{"compound": "(331)-oriented cubic Mn2NiZn surface", "space_group": "Fm-3m, #225", "method": "r²SCAN", "work function φ [eV]": 4.18}